Crystal	Symmetry	Case	Functional	Surface energy per unit area [J m⁻²]
SnZr3O8	Fmm2	(110) surface	r²SCAN+rVV10	1.98
Zr3O	R-3c	(10-10) surface	r2SCAN	1.94
BeHg4Se5	I-4	(132) surface	r²SCAN+rVV10	0.36
PdSr3Ba2	Cmcm	(021) surface	PBEsol	0.37
Zr2RuGa3	P63/mmc	(10-10) surface	r2SCAN	1.55
InBa3Se4Cl	I4/mcm	(110) surface	r2SCAN	0.45
Zn4Cu2Sr9O14	C2/m	(001) surface	r2SCAN	0.92
CoFe4V	P4/mmm	(103) surface	r2SCAN	2.61